DFT results

Within PET-OMat-S (machine-learned potential), BaIrRhCu in R3m, no. 160 is found to have a lowest optical phonon frequency at Γ (imaginary shown as negative) of 47.55 cm-1.
Within PET-MAD-S 1.6 (machine-learned potential), Ti<sub>2</sub>VSi<sub>3</sub> in Amm2, no. 38 is found to have a lowest optical phonon frequency at Γ (imaginary shown as negative) of 166.7 cm-1.
CoPtNi<sub>5</sub> in R3m, no. 160 was studied in EAM (force field), where its lowest optical phonon frequency at Γ (imaginary shown as negative) equals 47.11 cm-1.
Within DFT-PBEsol, RbVCl<sub>6</sub> in C2/m, no. 12 is found to have a lowest optical phonon frequency at Γ (imaginary shown as negative) of 39.93 cm-1.
Within MACE-MPA-0 (machine-learned potential), InSnI<sub>3</sub> in R-3, no. 148 is found to have a lowest optical phonon frequency at Γ (imaginary shown as negative) of 25.52 cm-1.
Hf<sub>3</sub>Co<sub>2</sub>Au<sub>3</sub> in P-62m, no. 189 was studied in PET-OMat-S (machine-learned potential), where its lowest optical phonon frequency at Γ (imaginary shown as negative) equals 71.51 cm-1.
Within PET-OMAD-S (machine-learned potential), Sc5Al3 in P4/mmm is found to have a lowest optical phonon frequency at Γ (imaginary shown as negative) of 88.33 cm-1.
Within DFT-PBEsol, Pt<sub>4</sub>Cu<sub>5</sub> in I4/mmm, no. 139 is found to have a lowest optical phonon frequency at Γ (imaginary shown as negative) of 95.12 cm-1.
Ba<sub>4</sub>Sr<sub>3</sub>Ca<sub>2</sub> in C2/m, no. 12 was studied in DFT-PBEsol, where its lowest optical phonon frequency at Γ (imaginary shown as negative) equals 38.87 cm-1.
Within PET-OMat-S (machine-learned potential), AgSn<sub>2</sub>Se<sub>3</sub> in Immm, no. 71 is found to have a lowest optical phonon frequency at Γ (imaginary shown as negative) of 37.37 cm-1.
Ra<sub>2</sub>GeO<sub>4</sub> in I4/mmm, no. 139 was studied in PET-MAD-S 1.6 (machine-learned potential), where its lowest optical phonon frequency at Γ (imaginary shown as negative) equals 79.35 cm-1.
Within PET-OMat-S (machine-learned potential), TiSiNbGe3 in C2 is found to have a lowest optical phonon frequency at Γ (imaginary shown as negative) of 112.1 cm-1.
NiTi<sub>2</sub>O<sub>5</sub> in Cmcm, no. 63 was studied in DFT-PBEsol, where its lowest optical phonon frequency at Γ (imaginary shown as negative) equals 91.66 cm-1.
Within DFT-PBEsol, ScZrNi2 in Fm-3m is found to have a lowest optical phonon frequency at Γ (imaginary shown as negative) of 72.66 cm-1.
Within DFT-PBEsol, Fe<sub>4</sub>CoAl<sub>2</sub> in R-3m, no. 166 is found to have a lowest optical phonon frequency at Γ (imaginary shown as negative) of 170.1 cm-1.
MgV<sub>2</sub>Ir<sub>3</sub> in P4/mmm, no. 123 was studied in SevenNet-0 (machine-learned potential), where its lowest optical phonon frequency at Γ (imaginary shown as negative) equals 62.06 cm-1.
Within MACE-MPA-0 (machine-learned potential), Ti<sub>2</sub>NiZn<sub>5</sub> in I4/mmm, no. 139 is found to have a lowest optical phonon frequency at Γ (imaginary shown as negative) of 101.2 cm-1.
Within DFT-r2SCAN, TiMnGaC in P63mc (remark: doubtful) is found to have a lowest optical phonon frequency at Γ (imaginary shown as negative) of 92.35 cm-1.
AuZn5 in P21/m was studied in PET-MAD-S 1.6 (machine-learned potential) (remark: doubtful), where its lowest optical phonon frequency at Γ (imaginary shown as negative) equals 47.77 cm-1.
TiTaNbRh in P4mm, no. 99 was studied in PET-OMat-S (machine-learned potential), where its lowest optical phonon frequency at Γ (imaginary shown as negative) equals 123.8 cm-1.
Within DFT-PBEsol, HfTaGe in P4/nmm, no. 129 is found to have a lowest optical phonon frequency at Γ (imaginary shown as negative) of 90.94 cm-1.
PdAuAl<sub>4</sub> in P4/mmm, no. 123 was studied in DFT-PBEsol, where its lowest optical phonon frequency at Γ (imaginary shown as negative) equals 106.3 cm-1.
CrIr<sub>2</sub>Zn in P4/mmm, no. 123 was studied in PET-OMat-S (machine-learned potential), where its lowest optical phonon frequency at Γ (imaginary shown as negative) equals 94.64 cm-1.
La2Sc2BiSb in I4mm was studied in DFT-PBEsol, where its lowest optical phonon frequency at Γ (imaginary shown as negative) equals 63.60 cm-1.
Within rVV10, HfTi<sub>2</sub>Se<sub>6</sub> in P-31m, no. 162 is found to have a lowest optical phonon frequency at Γ (imaginary shown as negative) of 64.39 cm-1.
Within PET-OMat-S (machine-learned potential), Mn2Pt6Ni in Fmmm (remark: not the ground state) is found to have a lowest optical phonon frequency at Γ (imaginary shown as negative) of 87.71 cm-1.
In<sub>2</sub>GaAs<sub>2</sub>Sb in I-4m2, no. 119 was studied in DFT-PBEsol, where its lowest optical phonon frequency at Γ (imaginary shown as negative) equals 38.54 cm-1.
CuGe2As3 in Imm2 was studied in PET-OMAD-S (machine-learned potential), where its lowest optical phonon frequency at Γ (imaginary shown as negative) equals 58.28 cm-1.
FePt<sub>2</sub>Zn in P4/mmm, no. 123 was studied in DFT-r2SCAN, where its lowest optical phonon frequency at Γ (imaginary shown as negative) equals 77.88 cm-1.
La<sub>4</sub>CSe<sub>3</sub> in P2/c, no. 13 was studied in DFT-PBEsol, where its lowest optical phonon frequency at Γ (imaginary shown as negative) equals 64.55 cm-1.
Within PET-OMAD-S (machine-learned potential), KNaGe<sub>2</sub>As<sub>2</sub> in P3m1, no. 156 is found to have a lowest optical phonon frequency at Γ (imaginary shown as negative) of 42.61 cm-1.
AuCu<sub>2</sub>Sn<sub>4</sub> in R-3m, no. 166 was studied in DFT-PBEsol, where its lowest optical phonon frequency at Γ (imaginary shown as negative) equals 53.25 cm-1.